Simulation summary

Within hybrid DFT (HSE06), Mg2Cd3Se5 (I-4m2) is found to have a high-frequency dielectric constant of 5.22, an index of refraction of 2.29, a birefringence Δn of 0.011, a sub-bandgap reflectance of 0.153 and an electronic polarizability α$_{e}$ of 38.3 Å³ per formula unit.